DFT results

When an In atom (bonded to 4 O; to 5 O without the defect; 2.50 Å from the defect) at an O vacancy (charge +2; the missing O was bonded to 4 In; nearest metals In at 2.2 Å, In at 2.5 Å, In at 2.6 Å, In at 2.7 Å and In at 3.1 Å) in amorphous indium gallium zinc oxide with an atomic ratio of In:Ga:Zn = 3:1:1 is calculated with r²SCAN (remark: such values missed their lab check, which had only other elements; a learned potential made the glass), the quadrupole coupling C_Q of ¹¹⁵In is 309 MHz and the field-gradient asymmetry η is 0.72.
We ran LAK on r2SCAN geometries on an In atom (bonded to 6 O at 2.10 to 2.39 Å) in amorphous indium gallium zinc oxide with an atomic ratio of In:Ga:Zn = 2:1:3 (pristine, quenched model 3) (remark: such values missed their lab check, which had only other elements; a learned potential made the glass) and found that its quadrupole coupling C_Q of ¹¹⁵In is 139 MHz.
We ran r²SCAN on an In atom (bonded to 5 O; 2.68 Å from the defect) at interstitial H (charge +1; as a hydroxyl; nearest metals In at 2.7 Å, In at 2.7 Å, In at 2.8 Å, Ga at 3.1 Å and In at 3.5 Å) in amorphous InGaO_x (In/Ga = 3/1) (remark: such values missed their lab check, which had only other elements; a learned potential made the glass) and found that its quadrupole coupling C_Q of ¹¹⁵In is 122 MHz and its field-gradient asymmetry η is 0.87.
When an In atom (bonded to 6 O; to 5 O without the defect; 3.83 Å from the defect) at an O vacancy holding two H (charge 0; as two H on metals; the missing O was bonded to 2 In and 2 Ga; nearest metals Ga at 2.2 Å, Ga at 2.2 Å, In at 2.3 Å, In at 2.8 Å and In at 3.4 Å) in amorphous InGaO_x (In/Ga = 1/1) is calculated with HSE06 on r2SCAN geometries (remark: such values missed their lab check, which had only other elements; a learned potential made the glass), the quadrupole coupling C_Q of ¹¹⁵In is -411 MHz.
We ran HSE06 on r2SCAN geometries on an In atom (bonded to 4 O; 3.34 Å from the defect) at an O vacancy (charge +2; the missing O was bonded to 3 Ga; nearest metals Ga at 2.3 Å, Ga at 2.3 Å, Ga at 2.9 Å, Zn at 3.0 Å and Ga at 3.0 Å) in amorphous indium gallium zinc oxide with an atomic ratio of In:Ga:Zn = 1:4:1 (remark: such values missed their lab check, which had only other elements; a learned potential made the glass; includes a lasting rearrangement of the glass) and found that its quadrupole coupling C_Q of ¹¹⁵In is -190 MHz.
We ran r²SCAN on an In atom (bonded to 6 O; 3.21 Å from the defect) at interstitial H (charge +1; as a hydroxyl; nearest metals Ga at 2.5 Å, In at 2.6 Å, Ga at 2.6 Å, In at 2.6 Å and Ga at 2.7 Å) in amorphous InGaO_x (In/Ga = 1/5) (remark: such values missed their lab check, which had only other elements; a learned potential made the glass) and found that its quadrupole coupling C_Q of ¹¹⁵In is 218 MHz and its field-gradient asymmetry η is 0.68.
We ran LAK on r2SCAN geometries on an In atom (bonded to 5 O at 2.05 to 2.42 Å) in amorphous In-Zn oxide (In:Zn = 5:1) (defect-free, quenched sample 7) (remark: such values missed their lab check, which had only other elements; a learned potential made the glass) and found that its quadrupole coupling C_Q of ¹¹⁵In is -230 MHz.
We ran r2SCAN with semicore states on an In atom (bonded to 6 O at 2.07 to 2.24 Å) in amorphous In-Ga oxide (In:Ga = 2:1) (defect-free, quenched sample 4) (remark: such values missed their lab check, which had only other elements; a learned potential made the glass) and found that its quadrupole coupling C_Q of ¹¹⁵In is 227 MHz.
When an In atom (bonded to 6 O; 3.67 Å from the defect) at interstitial H (charge -1; as a hydroxyl; nearest metals Zn at 2.3 Å, Zn at 2.4 Å, Zn at 2.7 Å, In at 2.7 Å and In at 3.0 Å) in amorphous In-Zn oxide (In:Zn = 2:1) is calculated with HSE06 on r2SCAN geometries (remark: such values missed their lab check, which had only other elements; a learned potential made the glass; it may ionize in a larger cell; metals trap two of the electrons, and in HSE06 such forms are almost never as stable as charge +1), the quadrupole coupling C_Q of ¹¹⁵In is -347 MHz.
We ran HSE06 on r2SCAN geometries on an In atom (bonded to 6 O; 3.25 Å from the defect) at interstitial H (charge -1; as H on metal; nearest metals Zn at 1.7 Å, Zn at 1.7 Å, Zn at 2.6 Å, In at 2.6 Å and In at 3.3 Å) in amorphous InZnO_x (In/Zn = 1/5) (remark: such values missed their lab check, which had only other elements; a learned potential made the glass; usually not the lowest form at this charge) and found that its quadrupole coupling C_Q of ¹¹⁵In is 139 MHz.
We ran r²SCAN on an In atom (bonded to 5 O; 3.71 Å from the defect) at interstitial H (charge -1; as H on metal; nearest metals In at 1.8 Å, In at 1.9 Å, Zn at 2.9 Å, Zn at 3.0 Å and Zn at 3.2 Å) in amorphous In-Zn oxide (In:Zn = 1:1) (remark: such values missed their lab check, which had only other elements; a learned potential made the glass; usually not the lowest form at this charge) and found that its quadrupole coupling C_Q of ¹¹⁵In is 132 MHz and its field-gradient asymmetry η is 0.85.
When an In atom (bonded to 5 O; 2.83 Å from the defect) at interstitial H (charge +1; as a hydroxyl; nearest metals In at 2.4 Å, In at 2.7 Å, In at 2.7 Å, In at 2.8 Å and In at 2.8 Å) in In2O3 in the amorphous state is calculated with HSE06 on r2SCAN geometries (remark: such values missed their lab check, which had only other elements; a learned potential made the glass), the quadrupole coupling C_Q of ¹¹⁵In is 169 MHz.
We ran r²SCAN on an In atom (bonded to 5 O; 3.70 Å from the defect) at an O vacancy holding one H (charge +1; as H on metal; the missing O was bonded to 2 In and 2 Zn; nearest metals Zn at 1.9 Å, In at 2.0 Å, Zn at 2.3 Å, In at 2.4 Å and Ga at 3.4 Å) in a-InGaZnO4 (cooling rate 3 K/ps) (remark: such values missed their lab check, which had only other elements; a learned potential made the glass) and found that its quadrupole coupling C_Q of ¹¹⁵In is -254 MHz and its field-gradient asymmetry η is 0.54.
We ran r2SCAN with semicore states on an In atom (bonded to 5 O at 2.05 to 2.20 Å) in amorphous indium gallium zinc oxide with an atomic ratio of In:Ga:Zn = 2:1:1 (pristine, quenched model 8) (remark: such values missed their lab check, which had only other elements; a learned potential made the glass; the sign means little, as η is near 1) and found that its quadrupole coupling C_Q of ¹¹⁵In is 323 MHz.
When an In atom (bonded to 6 O; 3.28 Å from the defect) at interstitial H (charge -1; as a hydroxyl; nearest metals Ga at 2.4 Å, Ga at 2.5 Å, Ga at 2.7 Å, Ga at 2.8 Å and In at 3.2 Å) in amorphous InGaO_x (In/Ga = 1/2) is calculated with r²SCAN (remark: such values missed their lab check, which had only other elements; a learned potential made the glass; it may ionize in a larger cell; metals trap two of the electrons, and in HSE06 such forms are almost never as stable as charge +1), the quadrupole coupling C_Q of ¹¹⁵In is -269 MHz and the field-gradient asymmetry η is 0.66.
We ran r²SCAN on an In atom (bonded to 5 O; 3.59 Å from the defect) at an O vacancy (charge +2; the missing O was bonded to 2 In and 1 Zn; nearest metals Zn at 2.2 Å, In at 2.3 Å, In at 2.9 Å, Ga at 3.0 Å and In at 3.6 Å) in amorphous indium gallium zinc oxide with an atomic ratio of In:Ga:Zn = 10:1:1 (remark: such values missed their lab check, which had only other elements; a learned potential made the glass) and found that its quadrupole coupling C_Q of ¹¹⁵In is -156 MHz and its field-gradient asymmetry η is 0.38.
When an In atom (bonded to 5 O; 3.85 Å from the defect) at an O vacancy (charge +2; the missing O was bonded to 1 In, 2 Ga and 1 Zn; nearest metals In at 2.0 Å, Ga at 2.0 Å, Zn at 2.2 Å, Ga at 2.4 Å and Ga at 3.4 Å) in amorphous indium gallium zinc oxide with an atomic ratio of In:Ga:Zn = 2:3:1 is calculated with LAK on r2SCAN geometries (remark: such values missed their lab check, which had only other elements; a learned potential made the glass; includes a lasting rearrangement of the glass), the quadrupole coupling C_Q of ¹¹⁵In is 215 MHz.
We ran r²SCAN on an In atom (bonded to 6 O; to 5 O without the defect; 3.80 Å from the defect) at interstitial H (charge -1; as a hydroxyl; nearest metals Zn at 2.3 Å, Zn at 2.4 Å, Zn at 2.6 Å, Ga at 2.8 Å and Ga at 3.5 Å) in amorphous In-Ga-Zn oxide (In:Ga:Zn = 1:2:1) (remark: such values missed their lab check, which had only other elements; a learned potential made the glass; metals trap two of the electrons, and in HSE06 such forms are almost never as stable as charge +1; includes a lasting rearrangement of the glass; the sign means little, as η is near 1) and found that its quadrupole coupling C_Q of ¹¹⁵In is 190 MHz and its field-gradient asymmetry η is 0.93.
When an In atom (bonded to 6 O at 2.08 to 2.42 Å) in amorphous indium gallium zinc oxide with an atomic ratio of In:Ga:Zn = 1:3:2 (pristine, quenched model 8) is calculated with LAK on r2SCAN geometries (remark: such values missed their lab check, which had only other elements; a learned potential made the glass), the quadrupole coupling C_Q of ¹¹⁵In is -109 MHz.
We ran r2SCAN with semicore states on an In atom (bonded to 5 O at 2.10 to 2.20 Å) in amorphous InZnO_x (In/Zn = 1/3) (pristine, quenched model 6) (remark: such values missed their lab check, which had only other elements; a learned potential made the glass) and found that its quadrupole coupling C_Q of ¹¹⁵In is -134 MHz.
When an In atom (with a share of the trapped electrons; neighbours O at 2.15, 2.26, 2.27, 2.31 and 2.49 Å; nearest metal Zn at 2.87 Å; 2.91 Å from the defect) at interstitial H (charge -1; as a hydroxyl; nearest metals Zn at 2.3 Å, Zn at 2.4 Å, In at 2.5 Å, Zn at 2.7 Å and Ga at 2.8 Å) in amorphous indium gallium zinc oxide with an atomic ratio of In:Ga:Zn = 5:1:3 is calculated with HSE06 on r2SCAN geometries (remark: such values missed their lab check, which had only other elements; a learned potential made the glass; the structure isn't a minimum in HSE06; it may ionize in a larger cell; metals trap two of the electrons, and in HSE06 such forms are almost never as stable as charge +1; includes a lasting rearrangement of the glass; the sign means little, as η is near 1), the quadrupole coupling C_Q of ¹¹⁵In is -256 MHz and the field-gradient asymmetry η is 0.97.
We ran r²SCAN on an In atom (with a share of the trapped electrons; neighbours O at 2.21, 2.24, 2.31 and 2.33 Å; nearest metal In at 3.16 Å; 3.2 Å from the defect) at interstitial H (charge -1; as a hydroxyl; nearest metals Zn at 2.2 Å, Zn at 2.4 Å, Zn at 2.5 Å, Zn at 2.5 Å and Zn at 2.6 Å) in amorphous In-Zn oxide (In:Zn = 1:2) (remark: such values missed their lab check, which had only other elements; a learned potential made the glass; it may ionize in a larger cell; metals trap two of the electrons, and in HSE06 such forms are almost never as stable as charge +1; includes a lasting rearrangement of the glass) and found that its quadrupole coupling C_Q of ¹¹⁵In is 147 MHz and its field-gradient asymmetry η is 0.64.
When an In atom (with a share of the trapped electrons; neighbours O at 2.14, 2.20 and 2.27 Å; nearest metal In at 2.84 Å; 3.62 Å from the defect) at interstitial H (charge -1; as a hydroxyl; nearest metals Zn at 2.5 Å, In at 2.7 Å, In at 2.8 Å, In at 3.0 Å and Zn at 3.1 Å) in amorphous indium gallium zinc oxide with an atomic ratio of In:Ga:Zn = 2:1:2 is calculated with LAK on r2SCAN geometries (remark: such values missed their lab check, which had only other elements; a learned potential made the glass; metals trap two of the electrons, and in HSE06 such forms are almost never as stable as charge +1; includes a lasting rearrangement of the glass), the quadrupole coupling C_Q of ¹¹⁵In is -322 MHz and the field-gradient asymmetry η is 0.63.
When an In atom (bonded to 5 O; to 6 O without the defect; 3.50 Å from the defect) at interstitial H (charge -1; as a hydroxyl; nearest metals In at 2.7 Å, Zn at 2.7 Å, Ga at 2.8 Å, Zn at 2.8 Å and Zn at 3.3 Å) in amorphous indium gallium zinc oxide with an atomic ratio of In:Ga:Zn = 5:1:6 is calculated with LAK on r2SCAN geometries (remark: such values missed their lab check, which had only other elements; a learned potential made the glass; it may ionize in a larger cell; metals trap two of the electrons, and in HSE06 such forms are almost never as stable as charge +1), the quadrupole coupling C_Q of ¹¹⁵In is -289 MHz.
When an In atom (neighbours O at 2.12, 2.12, 2.14, 2.18 and 2.19 Å; nearest metal In at 3.10 Å; 3.3 Å from the defect) at interstitial H (charge +1; as a hydroxyl; nearest metals In at 2.4 Å, In at 2.6 Å, Ga at 3.0 Å, In at 3.1 Å and In at 3.3 Å) in amorphous In-Ga-Zn oxide (In:Ga:Zn = 3:2:1) is calculated with r²SCAN (remark: such values missed their lab check, which had only other elements; a learned potential made the glass), the quadrupole coupling C_Q of ¹¹⁵In is 266 MHz and the field-gradient asymmetry η is 0.02.